Computed values

When rhombohedral MgY2HfO6 (space group R3) is calculated with DFT (r2SCAN), the median energy of optical transitions is 9.720 eV.